Calculated properties

r2SCAN + SOC predicts that positive charge carriers (holes) in alpha-ZnMoO4 (remark: The holes are so heavy that they may hop rather than move in bands, which the calculation assumes) has a Seebeck coefficient at 900 K (doping 1e+18 per cm³) of 817 μV/K, a Seebeck coefficient at 900 K (doping 1e+19 per cm³) of 619 μV/K, a Seebeck coefficient at 900 K (doping 1e+20 per cm³) of 420 μV/K and a Seebeck coefficient at 900 K (doping 1e+21 per cm³) of 223 μV/K.
HSE06 + SOC gives electrons in α-GaPO4 [P3121] a Seebeck coefficient at 900 K (doping 1e+18 per cm³) of -547 μV/K, a Seebeck coefficient at 900 K (doping 1e+19 per cm³) of -350 μV/K and a Seebeck coefficient at 900 K (doping 1e+20 per cm³) of -165 μV/K.
HSE06 + SOC gives positive charge carriers (holes) in orthorhombic YCuHfS4 [Imma] a Seebeck coefficient at 900 K (doping 1e+18 per cm³) of 621 μV/K, a Seebeck coefficient at 900 K (doping 1e+19 per cm³) of 454 μV/K, a Seebeck coefficient at 900 K (doping 1e+20 per cm³) of 270 μV/K and a Seebeck coefficient at 900 K (doping 1e+21 per cm³) of 129 μV/K.
r2SCAN + SOC gives holes in SrPdP2O7 [Imma] (remark: The undoped crystal's own electrons and holes change the coefficient by 10 μV/K or more up to 10¹⁹ per cm³ at 900 K, and the second set's often at heavier doping and lower temperature too. Those values hang on the gap, and on giving electrons and holes the same relaxation time. r2SCAN usually makes a gap too narrow. HSE06 gives these bands a gap of 2.55 eV) a Seebeck coefficient at 900 K (doping 1e+18 per cm³) of 523 μV/K, a Seebeck coefficient at 900 K (doping 1e+19 per cm³) of 498 μV/K, a Seebeck coefficient at 900 K (doping 1e+20 per cm³) of 315 μV/K and a Seebeck coefficient at 900 K (doping 1e+21 per cm³) of 103 μV/K.